When HF-mediated Sn–O bond scission in the SnO2 model cluster SnF3-OSn(OH)3 in water (plus 3 explicit H2O, etchant conc. 1 M, route beginning with attachment of the incoming group to the metal) is calculated with ωB97M-V/SMD//B3LYP-D4 (remark: this method missed its lab check; includes the metal's uptake of water; the metal may hold too few waters; forms with a further bridge, which can be much lower, were left out), the electronic energy of the pre-reaction complex with respect to the separated reactants is -215.9 kJ mol⁻¹, the ΔEel(separated reactants → TS1, Sn–F formation + H transfer) is -177.5 kJ mol⁻¹, the electronic energy, with respect to the isolated reactants, of the intermediate with the bond unbroken and a new group other than H2O bound to the metal centre is -266.9 kJ mol⁻¹, the electronic energy of the second transition state (Sn–O bond breaking) with respect to the isolated reactants is -194.4 kJ mol⁻¹ and the electronic energy of the exit-channel complex relative to the separated-reactant asymptote is -232.3 kJ mol⁻¹.

We ran r²SCAN with semicore states on an O atom (bonded to 3 Ga at 1.83 to 1.96 Å) in amorphous oxide of Ga and Zn in the atomic ratio 5:1 (defect-free, melt-quenched sample 7) (remark: such values missed their lab check; a learned potential made the glass) and found that its electric quadrupole coupling constant C_Q of the O-17 nucleus is 5.27 MHz.

When Co(CO)3(NO)(ads) → Co(CO)2(NO)(ads) + CO(ads) on CoSi(100) (Co/Si termination, Co precoverage 20.5 nm⁻²) (simulation cell of 1.17 nm² in the surface plane) is calculated with r²SCAN+rVV10//rev-vdW-DF2 (remark: the same calculation in rev-vdW-DF2 missed its lab check on clean surfaces' barriers; the energy of spin polarization is rev-vdW-DF2's; an adsorbed state may be short-lived; it may split as it lands; the slab's lower magnetic state isn't used; the top lies below the separated reactants or products), the barrier height from the adsorbed reactant to the transition state is -0.03 eV.

When the band of the C-H stretch of CH2 bonded to two Mo and N (the lower in wavenumber of 2 such; one mode per cell) at the reacting site after the step NMe2* → MeN=CH2* + H* (earlier: NMe2 is adsorbed alone) on clean Mo(110) (lateral cell size 1.1 nm²) is calculated with r²SCAN+rVV10 (remark: such values missed their lab check in r2SCAN+rVV10; the product may have lower forms), the wave number (harmonic) is 2384 cm^-1, the anharmonic wavenumber ν̃_anh (Morse approximation) is 2247 cm^-1 and the harmonic vibrational frequency upon H-to-D isotopic substitution is 1742 cm^-1.

When gaseous In(SiCl3)Cl2 (name: dichloro(trichlorosilyl)indium) is calculated with binary-encounter-Bethe (BEB) theory on G0W0 levels//ωB97X-D3(BJ) (remark: not checked against measurements), the electron-impact TICS at 100 eV is 22.2 Å², the electron-impact TICS at 200 eV is 17.3 Å², the electron-impact TICS at 500 eV is 10.1 Å² and the electron-impact TICS at 1000 eV is 6.11 Å².

When bulk SiGe (F-43m) in which 1.56% of the germanium sites are occupied by beryllium (impurity density 3.7×10²⁰ cm⁻³) (ordered-alloy model without spin-orbit coupling, periodic arrangement of neutral dopant atoms, undoped bulk r2SCAN cell dimensions) is calculated with LAK on r²SCAN geometries (remark: not checked against measurements), the Fermi velocity relative to that of the undoped band, corrected for supercell zone folding is 0.96, the spectral weight of the unfolded band at the Fermi surface is 73 %, the beryllium admixture in the band at the Fermi energy is 4.4 % and the projection of the pristine host band onto the atom the dopant replaces, at the Fermi surface is 0.9 %.

When the cleavage by aqueous F⁻ of the Si-N bond of SiF2-NH in the ring SiF2NH(SiH2NH)3, a cluster model for silicon nitride (associative pathway, 3 additional explicit waters, etchant concentration 1 mol/L) is calculated with ωB97M-V/SMD//B3LYP-D4 (remark: this method missed its lab check; the change with temperature is unreliable; ωB97M-V's Si-N barriers are far below those from measured etch rates), the ΔG‡ at 80 °C (maximum rise in G from the reactants or any prior on- or off-path minimum) is 64.8 kJ mol⁻¹ and the decadic logarithm of the Eyring–Polanyi rate per bond in s⁻¹ at 80 °C with etchant at 1 mol dm⁻³ is 3.3.

We ran hybrid DFT (HSE06) on Mg_Ge in α-quartz GeO2 (P3121) (ground-state configuration in each charge state) (remark: not checked against measurements) and found that its lowest eigenvalue of the elastic dipole tensor in charge state -2, with the Fermi level at the VBM (positive for lattice expansion) is 0.5 eV, its elastic dipole tensor, middle principal component, q = -2, EF at VBM, positive if the defect expands the lattice is 1.1 eV and its maximum eigenvalue of the elastic dipole tensor Pij for q = -2 and EF = E_VBM (positive = expansive) is 4.4 eV.

When the reaction Ru(CH2CHCHCH2)(PhEt)* + O* → Ru(CH2CHCCH2)(PhEt)* + OH* on Ru(10-15) precovered with 5.9 O per nm² (1.69 nm² cell, PhEt: ethylbenzene) is calculated with harmonic transition-state theory on r²SCAN+rVV10//rev-vdW-DF2 (remark: the same calculation in rev-vdW-DF2 missed its lab check on clean surfaces' barriers; the layer rearranges into a higher form than its reference, and a lower one may exist; the search may have missed a lower arrangement of the layer; may be too fast, as any rise to the separated fragments isn't counted), the log10(kf/s⁻¹) at 200 °C, per site at unit coverages is -4.0, the log10(kf/s⁻¹) at 300 °C, per site at unit coverages is -1.0 and the log10(kf/s⁻¹) at 400 °C, per site at unit coverages is 1.1.

We ran HSE06 on r²SCAN geometries on 3C-SiC (space group F-43m) doped with 1.5×10²¹ cm⁻³ Zn occupying 3.12% of the Si sites (regularly spaced neutral dopants, constrained to the pristine r2SCAN cell, no SO coupling) (remark: not checked against measurements) and found that its theoretical EC − EV of the undoped host is 2.223 eV.

We ran rev-vdW-DF2 on the reaction Al(CH3CH(CH2)CH3)(Me-amd)* → Al(Me-amd)* + CH3CH(CH2)CH3* on Al/Cu-terminated θ-CuAl2(101) (Me-amd: N,N'-dimethylacetamidinate) (remark: this method puts whole depositions too far uphill) and found that its surface reaction energy ΔE, each adsorbate in its own cell is 0.17 eV.

When an ordered monolayer of C6H6O (R-OH → RO* + ½ H2, R = phenyl) on clean Ir(111) (molecules packed at 5.24 per nm², 2 to a cell) is calculated with BEEF-vdW on rev-vdW-DF2 geometries (remark: not checked against measurements; a thicker slab probably binds a little more strongly), the average reaction energy per adsorbate (uncoated surface and gas as reference, negative = favourable) is 0.37 eV.

When the etch step (*O)SiF2(CH3) + HF(g) + H2O(g) → *OH + H2O(g) + SiF3(CH3)(g) (HF breaking the last Si-O back bond, with H2O as the proton's relay) on hydroxylated (101) face of α-cristobalite (SiO2) bearing 4.9 Q³ silanols per nm² (periodic slab with a lateral area of 1.63 nm²) is calculated with r²SCAN+rVV10 (remark: charges from the smooth valence density), the Bader charge of the reacting Si atom at the transition state is 3.16 e and the Bader charge of the reacting F atom at the transition state is -0.85 e.

When O at a regular As–As bond near the interface of Al2O3 on GaAs(001) with an As-terminated surface (1.0 Å into the GaAs from its upper (001) interface with Al2O3, arsenic-terminated (interface 1)) is calculated with DFT (r2SCAN) (remark: one site in one model; the passivant doesn't stay bonded at the defect; includes a wider rearrangement of the stack; not checked against measurements), the ΔE_rxn for passivation at EF = (EC + EV)/2 of GaAs (molecular O2 reservoir, negative = exothermic) is -2.38 eV and the passivation reaction energy (negative if exothermic) from H2O, releasing H2 (Fermi level at mid-gap of GaAs) is 0.10 eV.

When an O atom (bonded to 3 Ga; 3.04 Å from the defect) at an O vacancy (charge +2; the missing O was bonded to 3 Ga; nearest metals Ga at 2.1 Å, Ga at 2.2 Å, Ga at 3.0 Å, Ga at 3.1 Å and Ga at 3.3 Å) in amorphous Ga2O3 is calculated with DFT (r2SCAN) (remark: not checked against measurements; a learned potential made the glass; without the cell's charged background, about 0.2 eV higher per unit of positive charge; with the core hole its sign may differ), the O 1s BE shift (initial state only) vs. mean O BE of the defect-free film is -0.27 eV and the initial-state contribution to the O 1s binding energy shift, referenced to the same atom with no defect present is 0.34 eV.

We ran ωB97M-V/SMD//B3LYP-D4 on Zn-O bond cleavage in Zn(OH)(H2O)2-OIn(OH)2(H2O) (a cluster model for In, Ga, Zn or Sn oxides such as IGZO or ITO) by aqueous HCl (3 additional explicit water molecules, 1 M preassociated etchant, incoming ligand binds to the metal first) (remark: this method missed its lab check; includes the metal's uptake of water; the metal may hold too few waters; forms with a further bridge, which can be much lower, were left out) and found that its electronic energy of the pre-reaction complex with respect to the separated reactants is -141.2 kJ mol⁻¹, its electronic energy, with respect to the isolated reactants, of the intermediate with the bond unbroken and a new group other than H2O bound to the metal centre is -169.4 kJ mol⁻¹ and its electronic energy of the second transition state relative to the separated reactants (Zn-O forms and Zn-O breaks) is -124.2 kJ/mol.

We ran ωB97M-V//ωB97X-D3(BJ) on gaseous PMe2(OiPr) (name: isopropoxydimethylphosphine) (remark: not checked against measurements) and found that its vertical ionisation energy (VIE) is 8.48 eV and its AIE is 7.57 eV.

We ran B3LYP-D4/C-PCM on the first transition state in the aqueous cleavage of the Si-O bond of Si(OH)3-OSn(OH)3 (a cluster model of a silicate of Sn) by HF (3 further explicit waters, etchant at 1 mol/L, associative path; at this point: Si-F forms) and found that its modulus of the imaginary frequency ωi is 154 cm^-1.

We ran DFT (r2SCAN) on the 54 In atoms in amorphous oxide of In and Ga in the atomic ratio 3:1 (defect-free, melt-quenched sample 6) (remark: not checked against measurements; a learned potential made the glass) and found that its initial-state In 1s core-level shift (CLS) from the mean binding energy of all In sites, averaged over the 25 with 5 O nearest neighbours is 0.08 eV and its initial-state In 1s core-level shift (CLS) from the mean binding energy of all In sites, averaged over the 27 with 6 O nearest neighbours is -0.09 eV.

We ran DD-PBE0 on HSE06 geometries on the Ti_Hf-H_i complex in HfO4Zr (Pc) (polar orthorhombic phase, Hf and Zr in alternate (001) planes, charge 0, spin 1/2, about C1 symmetry, nucleus: H with 1 O at 0.97 Å, 1 Ti at 2.30 Å and 1 Zr at 2.44 Å, part of the defect, 2.3 Å from the atom with the most spin) and found that its isotropic ¹H HFCC a_iso is 4.47 MHz, its electron–nuclear dipolar coupling A_dip of ¹H (A∥ = A_iso + 2A_dip) is 6.78 MHz and its ∫(ρ↑ − ρ↓) dV over the atom's Voronoi cell is 0.011 electrons.

We ran r²SCAN+rVV10 on As on Se's site in MgZnSe2 (P-4m2) (an ordered alloy) and found that its nearest-neighbour As–Se distance, charge state +4 is 2.42 Å, its off-center displacement of As (charge state +4) is 1.85 Å, its nearest-neighbour As–Se distance, charge state +2 is 2.46 Å and its off-center displacement of As (charge state +2) is 1.07 Å.

When a C atom (in C4H13N2Si; bonded to 3 H and N; one of 4 alike) of reacted SiH(NMe2)3 (split into C4H13N2Si (on Hf and O) and C2H6N (on Hf)) on pristine monoclinic HfO2(001) (areal coverage of 0.95 per square nanometer) is calculated with r²SCAN ΔSCF on r²SCAN+rVV10 geometries (remark: not checked against measurements; the surface is metastable, as it has a lower form; other products may be lower), the C 1s BE shift relative to C coordinated to 3 H and one N in tris(dimethylamino)silane (TDMAS) vapor is 0.18 eV, the C 1s core-level shift in the initial-state approximation, referenced to C bonded to 3 H and N in gaseous HSi(NMe2)3 is 1.06 eV and the final-state (screening) part of the C 1s shift relative to C bonded to 3 H and N in gaseous SiH(NMe2)3 is -0.88 eV.

We ran optB88-vdW//rev-vdW-DF2 on the reaction SiH4* → SiH3* + H* on Si-terminated TaSi2(10-12) precovered with 7.9 Br per nm² (1.53 nm² cell) (remark: not checked against measurements; the surface itself rearranges; it may split as it lands; an adsorbed state may be short-lived; the layer has a lower arrangement that the search missed; may include a further rebuilding of the surface) and found that its surface reaction energy ΔE, each adsorbate in its own cell is 0.69 eV.

We ran r²SCAN+rVV10 on a C atom (bonded to H and 2 C) of intact adsorbed PhSH on bare Co(0001) (coverage 1.19 per nm²) (remark: at best metastable, as a reacted form is lower) and found that its r(C-H) is 1.09 Å, its bond length d(C-C) is 1.44 Å and its vertical distance above the highest heavy atom of the adsorbate-free surface is 2.1 Å.

When a Zn atom (bonded to 4 O; 2.46 Å from the defect) at interstitial H (charge +1; as a hydroxyl; nearest metals Ga at 2.4 Å, Zn at 2.5 Å, Ga at 2.5 Å, Ga at 2.6 Å and Zn at 3.3 Å) in amorphous oxide of Ga and Zn in the atomic ratio 2:1 is calculated with LAK on r²SCAN geometries (remark: such values missed their lab check; a learned potential made the glass), the ⁶⁷Zn NMR quadrupolar coupling parameter C_Q is 8.7 MHz.

When gaseous TaMe (name: methyltantalum) is calculated with binary-encounter-Bethe (BEB) theory on G0W0 levels//ωB97X-D3(BJ) (remark: not checked against measurements), the total electron ionization (EI) cross-section maximum is 11.1 Å² and the incident electron energy at maximum ionization cross section is 54 eV.

We ran hybrid DFT (HSE06) on Er_Mo in 2H-MoSe2 and found that its nearest-neighbour Er–Se distance, charge state -3 is 2.68 Å and its off-center displacement of Er (charge state -3) is 0.01 Å.

When a Si atom (bonded to 4 I, and to Si of the surface) of intact adsorbed SiI4 on bare Pnma-NiSi(010) (shortest cell edge along b) (areal coverage of 0.89 per square nanometer) is calculated with PBEsol ΔSCF on r²SCAN+rVV10 geometries (remark: its lab check passed, but had no case like this; the thin slab distorts; the surface is metastable, as it has a lower form; partly dissociated, with a bond stretched by over 18%; at best metastable, as a reacted form is lower), the Si 2p3/2 BE (vs. EF, one-point calibration to experiment) is 100.86 eV and the Si 2p3/2 BE shift from the substrate signal is 1.09 eV.

When an In atom (bonded to 6 O; 2.66 Å from the defect) at an O vacancy holding one H (charge -1; as H on metal; the missing O was bonded to 4 In; nearest metals In at 1.6 Å, In at 2.0 Å, In at 2.3 Å, In at 2.7 Å and In at 3.8 Å) in amorphous In-Ga-Zn-O (In:Ga:Zn = 4:1:1) is calculated with LAK on r²SCAN geometries (remark: such values missed their lab check, which had only other elements; a learned potential made the glass; it may ionize in a larger cell; metals trap two of the electrons, and in HSE06 such forms are almost never as stable as charge +1), the ¹¹⁵In quadrupolar coupling constant C_Q is -170 MHz.

We ran DD-r²SCAN on Ga on Al's site next to a vacancy of N in wurtzite AlN (P63mc) (net spin 1 μB at charge +2 and 0 μB at charge +1) and found that its (2+/+) charge transition level above the VBM is 1.42 eV and its (2+/+) charge transition level below the CBM is 5.23 eV.

We ran DFT (r2SCAN) on an In atom (bonded to 5 O; 3.99 Å from the defect) at an O vacancy (charge 0; the missing O was bonded to 4 In; nearest metals In at 2.0 Å, In at 2.2 Å, In at 2.5 Å, In at 2.5 Å and In at 3.4 Å) in amorphous In2O3 (remark: such values missed their lab check, which had only other elements; a learned potential made the glass; it may ionize in a larger cell) and found that its ¹¹⁵In quadrupolar coupling constant C_Q is -247 MHz and its EFG asymmetry parameter η is 0.75.

We ran r²SCAN with a full core hole on an O atom (neighbours In at 2.07 Å (which has 7 O), In at 2.20 Å (6 O), In at 2.22 Å (6 O), In at 2.44 Å (6 O)) in amorphous oxide of In and Ga in the atomic ratio 2:1 (melt-quench model no. 8, without defects, 1 eV smearing, energy calibration from the experimental ZnO peak position) (remark: not checked against measurements; a learned potential made the glass) and found that its maximum cross-section σ_max of the 1st of 3 O K-edge absorption peaks is 0.92 Mb, its peak absorption cross section at the oxygen K edge (2nd peak out of 3) is 0.74 Mb and its photoabsorption cross-section σ at the 3rd of 3 O K-edge peaks is 0.81 Mb.